## rhombohedral Eu2BN2Br (space group R-3m, #166), evaluated at temperature T = 600 K
r²SCAN results
κL ∥ a (within one 100 nm grain): 2.0 W m-1 K-1
b-axis κph within one 100 nm crystallite: 2.0 W m-1 K-1
intragrain lattice thermal conductivity along c for a grain size of 100 nm: 1.1 W m-1 K-1

## monoclinic Ag2TeS3 (space group Cc, #9)
r²SCAN results
remark: without LO-TO splitting
ω_max(Γ): 364 cm⁻¹

## monoclinic CdMoO2(PO4) (space group P2_1/c, #14)
HSE results
optical dielectric constant: 3.50
RI: 1.87
double refraction: 0.050
electronic zero-frequency reflectivity R(0): 0.092
αel: 12.6 Å³ per formula unit

## hexagonal BaSb (space group P-62m, #189), free holes
HSE06 + SOC results
Seebeck coefficient at 900 K and a carrier concentration of 1e+18 cm⁻³: -234 μV K⁻¹
Seebeck coefficient at 900 K and a carrier concentration of 1e+19 cm⁻³: 178 μV K⁻¹
Seebeck coefficient at 900 K and a carrier concentration of 1e+20 cm⁻³: 194 μV K⁻¹
Seebeck coefficient at 900 K and a carrier concentration of 1e+21 cm⁻³: 68 μV K⁻¹

## monoclinic MgAl2Te2Se2 (space group C2, #5), free holes
r2SCAN + SOC results
Seebeck coefficient at 900 K and a carrier concentration of 1e+18 cm⁻³: 736 μV K⁻¹
Seebeck coefficient at 900 K and a carrier concentration of 1e+19 cm⁻³: 538 μV K⁻¹
Seebeck coefficient at 900 K and a carrier concentration of 1e+20 cm⁻³: 341 μV K⁻¹
Seebeck coefficient at 900 K and a carrier concentration of 1e+21 cm⁻³: 146 μV K⁻¹

## tetragonal TiPd5Ge (space group P4/mmm, #123)
r²SCAN results
highest phonon energy ħω_max: 34 meV

## rhombohedral Cs2B12Br12 (space group R-3, #148)
r2SCAN and r2SCAN+rVV10 results
optical dielectric constant: 3.18
phonon contribution to the static permittivity: 1.03
RI: 1.78
double refraction: 0.024
electronic zero-frequency reflectivity R(0): 0.079
αel: 62.2 Å³ per formula unit

## trigonal CoPtRuO6 (space group P-31c, #163)
r2SCAN+U results
mean onsite force constant of the cobalt atoms: 139 N/m
mean onsite force constant of the platinum atoms: 655 N/m
mean onsite force constant of the ruthenium atoms: 420 N/m
mean onsite force constant of the oxygen atoms: 217 N/m

## orthorhombic NdMn2O5 (space group Pbam, #55)
r2SCAN+U results
centroid of the Nd-projected phonon DOS: 150 cm⁻¹
centroid of the Mn-projected phonon DOS: 314 cm⁻¹
centroid of the O-projected phonon DOS: 453 cm⁻¹

## triclinic InSe3 (space group P1, #1)
r2SCAN and r2SCAN+rVV10 results
optical dielectric constant: 8.94
phonon contribution to the static permittivity: 4.78
RI: 2.99
double refraction: 0.386
electronic zero-frequency reflectivity R(0): 0.249
αel: 19.6 Å³ per formula unit

## tetragonal MgCdS2 (space group P-4m2, #115)
r²SCAN results
remark: signs depend on the cell's orientation
second-order NLO tensor element d31: 7.05 pm/V

## shimazakiite-4O (Ca2B2O5)
r²SCAN results
frequency of the strongest IR mode: 1360 cm⁻¹
intensity of the strongest infrared line: 1579 km/mol
total integrated IR intensity: 6871 km/mol
maximum polar LO phonon wavenumber: 1481 cm⁻¹

## Y3Fe2Al3O12 garnet
r2SCAN+U results
mean onsite force constant of the yttrium atoms: 222 N/m
mean onsite force constant of the iron atoms: 257 N/m
mean onsite force constant of the aluminum atoms: 434 N/m
mean onsite force constant of the oxygen atoms: 230 N/m

## hexagonal La2O2Te (space group P6_3/mmc, #194)
r²SCAN results
ω_max: 523 cm⁻¹
first moment of the normalized phonon density of states: 201 cm⁻¹
Debye temperature ΘD based on the mean phonon frequency ⟨ω⟩: 386 K
maximum phonon gap: 0 cm⁻¹
zero-point energy: 37.4 meV/atom
constant-volume specific heat capacity at 298 K: 0.259 J g⁻¹ K⁻¹

## rhombohedral Sr3Sb2Te2S4 (space group R-3m, #166)
r2SCAN and r2SCAN+rVV10 results
optical dielectric constant: 9.29
phonon contribution to the static permittivity: 36.7
RI: 3.05
double refraction: 0.743
electronic zero-frequency reflectivity R(0): 0.256
αel: 55.2 Å³ per formula unit

## tetragonal BaAu2Te2 (space group I4_1/amd, #141), electrons in the conduction band
HSE06 + SOC results
Seebeck coefficient at 600 K and a carrier concentration of 1e+18 cm⁻³: -521 μV K⁻¹
Seebeck coefficient at 600 K and a carrier concentration of 1e+19 cm⁻³: -325 μV K⁻¹
Seebeck coefficient at 600 K and a carrier concentration of 1e+20 cm⁻³: -144 μV K⁻¹